Simulation summary

Formula  System  Method  Remark  Energy relative to the polar o-phase (Pca2_1) [meV per formula unit]
non-polar orthorhombic (Pbcn) HfO2 with C on 1.56% of the anion sites and compensating vacancies on 1.56% of the O sites  no applied stress or strain, modeled with a Hf32CO62 cell  r2SCAN+rVV10  not checked against measurements  87.7
ZrO2:Pr (6.25 cat%) in the monoclinic P21/c phase with compensating V_O on 1.56% of sites  cell and ions relaxed to zero stress, single Zr30Pr2O63 SQS cell  PBEsol  not checked against measurements  -29.6
monoclinic (P21/c) Hf0.5Zr0.5O2 with Sr on 6.25% of the cation sites and Ta on 12.5% of the cation sites  stress-free, one quasi-random Hf13Zr13Ta4Sr2O64 cell  r²SCAN  not checked against measurements  -62.4
ZrO2 + 12.5 at.% Pr (cation basis), orthorhombic Pbca, antipolar, with 3.12% of O sites empty to balance the dopant charge  cell and ions relaxed to zero stress, single Zr28Pr4O62 SQS cell  PBEsol  not checked against measurements; the polar phase is strongly distorted  6.1
Sr,W co-doped antipolar orthorhombic Pbca HfO2 with 6.25% Sr and 6.25% W on the cation sites  cell and ions relaxed to zero stress, single Hf28Sr2W2O64 SQS cell  HSE06 on r2SCAN+rVV10 geometries  not checked against measurements  -9.7
Ca-W co-doped m-ZrO2 (P21/c), 3.12 cat% Ca and 3.12 cat% W  cell and ions relaxed to zero stress, single Zr30CaWO64 SQS cell  HSE06 on r2SCAN+rVV10 geometries  not checked against measurements  -54.8
Y,V:HfO2, orthorhombic Pbcn, 3.12% Y + 3.12% V on cation sites  cell and ions relaxed to zero stress, single Hf30YVO64 SQS cell  r²SCAN  not checked against measurements  10.7
antipolar orthorhombic (Pbca) HfO2 with Al on 6.25% of the cation sites and Mo on 3.12% of the cation sites  stress-free, one quasi-random Hf29Al2MoO64 cell  LDA  not checked against measurements  -6.0
non-polar orthorhombic (Pbcn) Hf0.5Zr0.5O2 with Sc on 12.5% of the cation sites and Mo on 6.25% of the cation sites  stress-free, one quasi-random Hf13Zr13Sc4Mo2O64 cell  PBEsol  not checked against measurements  50.2